Simulation summary

compound; theory; hole barrier from InSb into ThOS [eV]; electron barrier from ThOS into InSb [eV]
F-43m InSb(100) on P4/nmm ThOS(001); r²SCAN+rVV10 with HSE06 band edges; 2.02; 0.262